| Crystal | Symmetry | Theory | Remark | Energy of mixing from CoRu2Cu and CoAl2Cu in the P4/mmm structure [meV/atom] |
|---|---|---|---|---|
| Cu₂RuAl₃Co₂ | I4mm | LDA | doubtful: it includes the strain energy of another functional's geometry | 36.69 |